Computed values

r²SCAN predicts that hexagonal ordered Cd0.75Zn0.25Cr2S4 in P6_3mc, no. 186 has a maximum local magnetic moment of 2.87 Bohr magnetons, a saturation magnetisation μ_0M_s of 0.53 T and an energy advantage of parallel spin alignment over the best alternative arrangement of 3 meV per magnetic atom.